Relaxed structures from a DFT study of a free-standing (011) film of 8 cation layers cut from polar orthorhombic (Pca21) HfO2; polar axis c, with 3 × (O replaced by NH) on each face per 37 Å² cell

They can include metastable forms, forms that only their symmetry keeps from distorting, and reference structures, such as a clean host or a free molecule. Many lattices were held, and may come from another functional. Learned potentials proposed many of the starting structures, and made any amorphous part.

A film (6 H, 16 Hf, 6 N and 26 O atoms), relaxed in r2SCAN+rVV10:
54
Lattice="5.2247 0 0 0 7.1084 0 0 0 30.4" pbc="T T F"
H 4.736 5.192 6.976
H 2.138 1.754 7.778
H 3.374 5.208 7.868
N 4.393 5.221 7.939
N 1.465 1.745 8.541
O 4.204 1.735 8.839
O 1.411 5.226 9.033
Hf 0.217 3.452 9.111
Hf 0.118 7.046 9.078
Hf 2.798 1.651 10.325
O 3.958 3.651 10.541
N 3.888 6.826 10.479
O 1.293 0.176 10.755
O 1.344 3.226 10.818
Hf 2.405 5.312 10.864
O 0.82 5.309 12.202
O 3.462 1.667 12.364
Hf 4.93 7.017 12.396
Hf 5.089 3.48 12.515
O 3.476 5.218 12.574
O 0.703 1.633 12.946
O 1.392 3.709 14.126
Hf 2.436 1.898 14.193
O 4.023 3.466 14.252
O 4.426 6.602 14.364
Hf 2.699 5.285 14.518
O 1.807 7.068 14.58
O 3.825 1.629 15.842
O 1.251 1.947 16.013
Hf 0.174 0.134 16.07
Hf 5.131 3.533 16.063
O 3.47 4.779 16.297
O 0.957 5.268 16.302
Hf 2.809 1.786 17.668
O 4.063 6.945 17.693
O 1.443 0.169 17.824
O 4.584 2.954 17.911
Hf 2.417 5.428 18.001
O 1.838 3.451 18.257
O 3.853 5.065 19.493
O 3.444 1.435 19.562
Hf 5.025 7.006 19.587
Hf 0.192 3.548 19.843
N 1.23 5.483 19.832
O 0.876 1.51 20.17
Hf 2.72 5.174 21.249
Hf 2.598 1.647 21.301
O 4.016 6.892 21.385
O 1.542 3.469 21.495
N 4.034 3.355 21.583
H 4.742 3.292 22.312
N 1.743 6.946 22.474
H 0.723 6.925 22.56
H 2.116 6.919 23.424

A film (6 H, 16 Hf, 6 N and 26 O atoms), relaxed in r2SCAN+rVV10:
54
Lattice="5.2247 0 0 0 7.1084 0 0 0 30.4" pbc="T T F"
H 4.618 5.123 6.996
H 2.002 1.614 7.77
H 3.258 5.163 7.892
N 4.278 5.147 7.96
N 1.364 1.578 8.562
O 4.097 1.617 8.85
Hf 5.21 3.379 9.148
O 1.29 5.189 9.079
Hf 0.104 6.967 9.098
Hf 2.696 1.618 10.336
O 3.764 6.737 10.427
N 3.811 3.573 10.622
O 1.139 0.134 10.813
O 1.245 3.097 10.805
Hf 2.284 5.107 10.902
O 0.559 5.134 12.097
O 3.466 1.503 12.386
Hf 5.039 3.234 12.443
Hf 4.831 6.889 12.478
O 3.111 5.657 12.626
O 0.703 1.495 13.054
O 3.939 3.533 14.121
O 1.342 3.692 14.135
Hf 2.437 1.904 14.227
O 4.563 6.423 14.451
Hf 2.657 5.267 14.61
O 1.933 7.101 14.762
O 3.942 1.662 15.774
Hf 5.156 3.537 15.968
Hf 0.26 0.152 16.111
O 1.351 2.006 16.071
O 3.5 4.669 16.342
O 1.031 5.233 16.331
O 4.12 6.941 17.642
Hf 2.911 1.792 17.67
O 1.502 0.171 17.847
O 4.709 2.918 17.895
Hf 2.5 5.429 18.033
O 1.979 3.43 18.376
O 3.474 1.31 19.544
O 3.976 5.119 19.451
Hf 5.089 7.004 19.602
Hf 0.28 3.552 19.794
N 1.329 5.467 19.859
O 0.933 1.536 20.219
Hf 2.646 1.654 21.313
O 4.05 3.318 21.257
Hf 2.809 5.154 21.253
O 4.145 6.842 21.415
N 1.637 3.483 21.87
H 0.736 3.437 22.343
N 1.854 6.953 22.464
H 0.837 6.92 22.574
H 2.249 6.906 23.404
